DFT results

TaNbV2O10 (space group Amm2) (+3% biaxial strain in the (001) plane, other dimensions held) was studied in LDA+U (remark: doubtful), where its directionally averaged hole effective mass (harmonic mean) equals 2.246 m_0.

Within PBE, GeSi2O6 (space group C222) (-0.5% [001] uniaxial strain) (remark: doubtful) is found to have a directionally averaged hole effective mass (harmonic mean) of 2.843 m_0.

Within PBE, tetragonal PbTiO3 (-1.2% biaxial strain parallel to (110)) is found to have a directionally averaged hole effective mass (harmonic mean) of 0.570 m_0, a strain-induced change in total energy of 2.273 meV per atom and a half-trace of the in-plane stress tensor (compression negative) of -2.032 GPa.

WSe3 (space group P4/mbm) was studied in PBEsol (remark: doubtful: the gap is so narrow that the bands may be inverted), where its directionally averaged hole effective mass (harmonic mean) equals 0.722 m_0.

Within PBEsol, AlNO4 (space group P3121) (remark: doubtful) is found to have a directionally averaged hole effective mass (harmonic mean) of 5.829 m_0.

Within PBE, Cs2PbSnCl6 (space group P4/m) (-3% [110] uniaxial strain) is found to have a directionally averaged hole effective mass (harmonic mean) of 0.231 m_0, a strain-induced change in total energy of 3.445 meV per atom and a σ (uniaxial, tension positive) of -1.010 GPa.

Within PBE, ZrO2 (space group P42/nmc) (+3% [110] uniaxial strain) (remark: doubtful) is found to have a directionally averaged hole effective mass (harmonic mean) of 1.401 m_0.

YSc2Ga2N5 (space group Imm2) (-1.6% [001] uniaxial strain) was studied in LDA, where its directionally averaged hole effective mass (harmonic mean) equals 0.445 m_0, its strain-induced change in total energy equals 3.065 meV per atom and its σ (uniaxial, tension positive) equals -5.706 GPa.

In the lab, AlScO3 (perovskite, Pnma) shows a shear modulus of 140 GPa (isotropic aggregate). AlScO3 (space group Pm-3m) was studied in PBE, where its directionally averaged hole effective mass (harmonic mean) equals 0.646 m_0, its shear modulus (VRH average) equals 130.5 GPa, its E_Hill equals 322.4 GPa, its elastic stiffness constant C11 equals 386.2 GPa and its elastic stiffness constant C12 equals 111.2 GPa.

Pb3ZrHfSnO9 (space group Pm) (+0.5% [100] uniaxial strain) was studied in revPBE, where its directionally averaged hole effective mass (harmonic mean) equals 0.800 m_0.

Within PBEsol, beta-LaSc3B4O12 is found to have a directionally averaged hole effective mass (harmonic mean) of 1.583 m_0.

Within PBE, ordered Ba0.5Sr0.5HfO3 (space group P4/mmm) (under uniaxial strain of +2% in the [001] direction, other dimensions fixed) (remark: doubtful) is found to have a directionally averaged hole effective mass (harmonic mean) of 1.253 m_0.